Simulation summary

Task: estimate the r2SCAN result for V4Mo3Ni (space group P4/mmm).
Answer: average volume per atom 13.9 Å³/atom

Task: estimate the PBEsol result for MgZnHg2Te4 (space group I-42m).
Answer: conduction-band effective mass 0.04 m₀

Task: estimate the MACE-MPA-0 (machine-learned potential) result for V2Cr3Fe (space group R-3m).
Answer: elastic constant C44 69.67 GPa, polycrystalline Poisson's ratio ν (Hill average) 0.334, longitudinal sound velocity v_l (polycrystalline) 6.323 km/s, isotropic aggregate V_S 3.157 km/s and Debye temperature Θ_D from the average sound velocity 457.6 K

Q: What does MS1 give for Cs2CoF5 (space group P4/mmm)?
A: The D(E) averaged from about 0.4 eV below to about 0.4 eV above E_F is 0.405 states/eV per atom and the highest spin moment of any atom is 3.162 Bohr magnetons.

Q: What does WC give for PbGeP2 (space group I-42d)?
A: The average volume per atom is 23.0 Å³/atom.

Task: estimate the PBEsol result for Sc6IrCo5 (space group Cmmm) (+4.5% uniaxial strain along [001], other dimensions held).
Answer: average nearest-neighbour interatomic distance 2.706 Å, minimum first-shell distance around Sc 2.701 Å and d_max from Sc to its first coordination shell 3.289 Å

Task: estimate the vdW-DF-C09 result for Ge2Te5 (space group C2/m).
Answer: average volume per atom 31.2 Å³/atom

Task: estimate the PET-OMat-S (machine-learned potential) result for Ga8N7Sb (space group I-42m).
Answer: K_0 132 GPa

Q: What does HSE06 give for Zr5WZn2 (space group I4/mmm)?
A: The D(E) averaged from about 0.2 eV below to about 0.2 eV above E_F is 0.835 states/eV per atom, the elastic constant C11 is 183.0 GPa, the elastic constant C12 is 75.24 GPa, the elastic constant C13 is 99.02 GPa, the elastic constant C33 is 101.0 GPa and the elastic constant C44 is 61.39 GPa.

Task: estimate the HSE06 result for AlB2-type NbB2 (space group P6/mmm).
Answer: D(E) averaged from about 0.2 eV below to about 0.2 eV above E_F 0.282 states/eV per atom and avg. Fermi velocity v_F 10.04 10⁵ m/s

Task: estimate the rev-vdW-DF2 result for TlGaCl6 (space group C2) (remark: doubtful).
Answer: harmonic average of the effective mass of holes over crystal directions 2.496 m₀

Task: estimate the PET-OMat-S (machine-learned potential) result for Cu3SbTe4 (space group Fmm2) (I-4 order).
Answer: total energy with respect to the I-42m-ordered phase 0.000 meV/atom